Within mBEEF, a neutral O vacancy in Ba2YbReO6 (Fm-3m) (40-atom cell) is found to have a density of states within about 0.4 eV of the Fermi level of 0.581 states/eV per atom.

Within MS-PBEl, CaCuO2 (P4/mmm) is found to have a density of states within about 0.4 eV of the Fermi level of 0.168 states/eV per atom.

Within SCAN+rVV10, a zirconium-on-lanthanum substitution (6-fold site) in La3Al2 (P4/mbm) (1 in 18) is found to have a density of states within about 0.4 eV of the Fermi level of 1.118 states/eV per atom.

MoRhP (Pnma) was studied in r2SCAN, where its density of states within about 0.4 eV of the Fermi level equals 0.428 states/eV per atom.

Within HSEsol, a tellurium-on-chlorine substitution in strontium copper oxychloride (I4/mmm) (1 in 10) (remark: doubtful) is found to have a density of states within about 0.4 eV of the Fermi level of 0.119 states/eV per atom.

A tungsten-on-vanadium substitution in Nb6VPd (I4/mmm) (1 in 4) was studied in HSE06, where its density of states within about 0.4 eV of the Fermi level equals 0.741 states/eV per atom.

Within r2SCAN, CoZnO2 (Pc) is found to have a density of states within about 0.4 eV of the Fermi level of 0.231 states/eV per atom and a largest spin moment on one atom of 2.372 μB.

PdNi3GeSi (P3m1) was studied in r2SCAN, where its density of states within about 0.4 eV of the Fermi level equals 0.483 states/eV per atom.

Within r2SCAN, a zirconium-on-gold substitution in A15 Ti3Au (1 in 8) is found to have a density of states within about 0.4 eV of the Fermi level of 1.147 states/eV per atom.

Within HSE06, Au7Ag2 (P-31m) is found to have a density of states within about 0.4 eV of the Fermi level of 0.238 states/eV per atom.

Within r2SCAN, a neutral Cu vacancy (next to 8 Al and 3 Ru) in RuCoCu2Al6 (P3m1) (40-atom cell) is found to have a density of states within about 0.4 eV of the Fermi level of 0.403 states/eV per atom.

Within revTPSS, La2Y2Al3Ga (P-4m2) is found to have a density of states within about 0.4 eV of the Fermi level of 0.476 states/eV per atom.

A neutral S vacancy (site 8 of 9) in Hf4ZrS9Te (P3m1) (45-atom cell) was studied in r²SCAN+rVV10+SOC, where its density of states within about 0.4 eV of the Fermi level equals 0.287 states/eV per atom.

The neutral hafnium vacancy in HfNi6Sn (P4/mmm) (32-atom cell) was studied in r2SCAN, where its density of states within about 0.4 eV of the Fermi level equals 0.670 states/eV per atom, its spin polarisation near the Fermi level equals -35.83 %, its net spin moment of the cell equals 3.417 μB and its largest spin moment on one atom equals 0.286 μB.

Sr4AlGaTe8 (Pm) was studied in LDA, where its density of states within about 0.4 eV of the Fermi level equals 0.093 states/eV per atom.

Within PBEsol, neutral tungsten on the vanadium site in V4W5 (I4/mmm) (27-atom cell) is found to have a density of states within about 0.4 eV of the Fermi level of 0.707 states/eV per atom.